First-principles data

crystal, space group, expt., theory, net spin moment [μB per atom]
K2CuBi, Cmcm, -, r²SCAN, 0.00
SrMn₂O₄, "I4₁/a, #88", -, r²SCAN, 0.00
TaGa₄, "F-43m, #216", -, r²SCAN, 0.00
Cu₂MgO₄, "I4₁/a, #88", -, r²SCAN, 0.00
Re₃Se₄Cl, "P-1, #2", -, r²SCAN+rVV10, 0.00
Na2NiO2, Immm, -, PBE, 0.00
Ti₆Al₂CO, "P4/mbm, #127", -, r²SCAN, 0.00
CrO₂, "I-42d, #122", CrO2 (P42/mnm): saturation moment per atom = 0.677 μB (extrapolated to 0 K), r²SCAN+U, 0.67